Computed values

* Al_Si defect near the interface of SiO2 with the polar faces of Al0.25Ga0.75N, within amorphous SiO2, 5.9 Å from interface 1 (Al0.25Ga0.75N (0001), metal face, against SiO2), 4 O neighbours at the site: TASK (remark: one site in one model; one charge is only metastable; the same calculation in HSE06 missed its lab check) 0/-1 CTL relative to the Al0.25Ga0.75N VBM -0.07 eV
* V_N–H pair near the Si3N4/Al0.25Ga0.75N heterointerface on the polar faces, Al0.25Ga0.75N(000-1)/a-Si3N4, N face, interface 2, distance 1.4 Å into a-Si3N4: TASK (remark: one site in one model; one charge is only metastable; the same calculation in HSE06 missed its lab check) +1/0 CTL relative to the Al0.25Ga0.75N VBM 0.27 eV